{"compound": "cubic Cr3Ga", "space_group": "Fm-3m, cubic", "system": "(110) facet", "method": "r2SCAN meta-GGA", "specific surface energy [J/m^2]": 1.9}
{"compound": "tetragonal ScTaO4", "space_group": "I4_1md, tetragonal", "method": "r2SCAN meta-GGA", "G-modulus [GPa]": 99.9, "Young's modulus [GPa]": 259}
{"compound": "rhombohedral SrPd2Sn", "space_group": "R-3m, rhombohedral", "method": "r2SCAN meta-GGA", "α²F-weighted log-average phonon energy from r2SCAN [meV]": 8.8, "London magnetic penetration depth of the defect-free crystal from r2SCAN [nm]": 38, "ξ_clean (r²SCAN) [nm]": 7178, "twice the first moment of the Eliashberg function α²F(ω) in r2SCAN [meV²]": 46}
{"compound": "MgScS2", "space_group": "R-3m", "system": "spin-orbit: if heavy", "method": "r2SCAN meta-GGA", "logarithmic average phonon frequency ω_log [meV]": 20.0, "clean-limit London penetration depth (r2SCAN, with any spin-orbit correction) [nm]": 58, "intrinsic coherence length ξ_0 (r²SCAN, SOC-corrected where applicable) [nm]": 2700, "r2SCAN λ⟨ω²⟩ with spin-orbit correction where applied [meV²]": 198}
{"compound": "monoclinic Zn3Si2O7", "space_group": "P2_1, monoclinic", "system": "temperature: 300", "method": "r2SCAN meta-GGA", "lattice thermal conductivity κ_L in the c direction at room temperature from the phonon BTE with the r2SCAN functional [W m-1 K-1]": 5.74}
{"compound": "hexagonal Ca2SnO4", "space_group": "P-62m, hexagonal", "system": "(10-10) facet", "method": "r2SCAN meta-GGA", "IP [eV]": 6.1}
{"compound": "monoclinic VOF", "space_group": "P2_1/m, monoclinic", "system": "temperature: 300", "method": "r2SCAN+U", "four-phonon contribution to the total scattering rate of heat-carrying phonons at room temperature (BTE, r2SCAN+U) [%]": 3.6, "phonon mean free path at 50% cumulative lattice thermal conductivity at room temperature (BTE, r2SCAN+U) [nm]": 32.2}
{"compound": "orthorhombic Pt2TiO6", "space_group": "Pmn2_1, orthorhombic", "system": "(010) facet", "method": "r2SCAN+U", "IP [eV]": 6.6}